DFT results

Task: estimate the HSE06@PBE result for a sheet of SnMgO2 [Aem2] (3 layers).
Answer: E_vac − E_CBM 3.5 eV

Task: estimate the DFT (PBEsol) result for BaSrZr₂O₆ [I4̄2m, No. 121].
Answer: cell volume per atom 14 Å³/atom